Within transition-state theory on HSE06-D3(BJ)//r2SCAN+rVV10 with a CCSD(T) cluster correction, the etch step (*O)SiF3 + HF(g) → *OH + SiF4(g) (HF breaking the last Si-O back bond, with a neighbouring group of the surface as the proton's relay; once the site has reacted with 2 HF) on amorphous SiO₂ with a free OH density of 1.4 nm⁻² (Si site, reactant r(Si-F) = 1.56, 1.57, 1.58 Å and r(Si-O) = 1.59 Å, rupture of the 1.59 Å bond, A_cell = 1.45 nm²) (remark: r2SCAN+rVV10 missed its lab check on barriers; a lower path may exist; one patch of a glass that a learned potential made; one site of one small amorphous model; the surface is metastable, as it has a lower form) is found to have a log₁₀ of the barrier-crossing rate (s⁻¹ per free site) from the gas phase at 25 °C and 1 Torr of -27.1, a log₁₀ of the barrier-crossing rate (s⁻¹ per free site) from the gas phase at 250 °C and 1 Torr of -14.5, a log₁₀ of the barrier-crossing rate (s⁻¹ per free site) from the gas phase at 600 °C and 1 Torr of -7.8, a decadic logarithm of the barrier-crossing rate constant in s⁻¹ from the adsorbed state at 25 °C of -23.1, a decadic logarithm of the barrier-crossing rate constant in s⁻¹ from the adsorbed state at 250 °C of -8.1 and a decadic logarithm of the barrier-crossing rate constant in s⁻¹ from the adsorbed state at 600 °C of -0.1.
The etch step (*Ge)2(*GeCl)SiCl + HCl(g) → (*Ge)(*GeCl)SiCl2 + *GeH (HCl breaking the Si-Ge back bond; Ge in place of three of the site's Si neighbours) on Si(100)-(2×1), with one Cl on each dimer atom (1.18 nm² cell) was studied in transition-state theory on r2SCAN+rVV10 (remark: this method missed its lab check on barriers; a higher saddle may lie on the way), where its log₁₀ of the barrier-crossing rate (s⁻¹ per free site) from the gas phase at 25 °C and 1 Torr equals -23.0, its log₁₀ of the barrier-crossing rate (s⁻¹ per free site) from the gas phase at 250 °C and 1 Torr equals -11.9, its log₁₀ of the barrier-crossing rate (s⁻¹ per free site) from the gas phase at 600 °C and 1 Torr equals -5.9, its decadic logarithm of the barrier-crossing rate constant in s⁻¹ from the adsorbed state at 25 °C equals -17.0 and its decadic logarithm of the barrier-crossing rate constant in s⁻¹ from the adsorbed state at 250 °C equals -4.9.
Within transition-state theory on ωB97M-V//r2SCAN+rVV10, the reaction Ge2H6(g) + Cl* → GeH3* + GeH3Cl(g) (exchange with a surface group; the two bonds swap partners) at a surface Ge atom next to Si on Si(001)-(2×1):Cl (surface supercell of 2.36 nm²) (remark: not checked against measurements; a lower path may exist) is found to have a log10 r (r in s⁻¹ per free site), from the gas phase at 1 Torr and 400 °C of -13.0, a log10 r (r in s⁻¹ per free site), from the gas phase at 1 Torr and 600 °C of -9.7, a log10 r (r in s⁻¹ per free site), from the gas phase at 1 Torr and 800 °C of -7.5, a log10 r (r in s⁻¹ per free site), from the gas phase at 1 Torr and 1000 °C of -6.0, a log k (base 10, s⁻¹) referenced to the adsorbed state, T = 400 °C of -4.3 and a log k (base 10, s⁻¹) referenced to the adsorbed state, T = 600 °C of -0.7.